Calculated properties

- α-quartz silicon(IV) oxide (space group P3₂21), Liᵢ, total spin moment of 0 μB in the +1 charge state and 1 μB in the 0 charge state: r²SCAN (remark: one charge is never the lowest (negative U); from an extrapolated curve; such values missed their lab check) reorganisation energy λ for q = 0, starting at the q = +1 equilibrium geometry 2.87 eV, electron–phonon coupling strength (Huang–Rhys factor) in charge state 0, from the geometry of charge state +1 74
- Sn at the Σ7 (321)/[1̄11] symmetric tilt GB in bcc Mo, one solute per 0.93 nm² of boundary area: PBEsol (remark: the same calculation in r2SCAN missed its lab check) E_seg,min (from a bulk Mo substitutional site, negative if bound) -0.91 eV
- BN (space group F-43m), vacancy of B, charge -1, spin 1, about Cs symmetry: r²SCAN on HSE06 geometries total spin population on the B atoms -0.05 electrons, total spin population on the N atoms 2.05 electrons
- bond scission of adsorbed CH₃F that gives CH₃* and F* on rhodium (211): rev-vdW-DF2 breaking C-F bond distance at the TS 1.91 angstrom, magnitude of the imaginary vibrational wavenumber at the saddle point, slab kept rigid 507 cm^-1, net Bader charge of the adsorbate at the transition state -0.27 e, ZPE(TS) − ZPE(reactant state) -0.14 eV